compound & symmetry & case & method & ΔE$_{sub}$ [eV] \\
\hline
LaZn2Al2 & I4/mmm & Ge substituting for Al, 1 in 10 & DFT (PBEsol) & -0.07 \\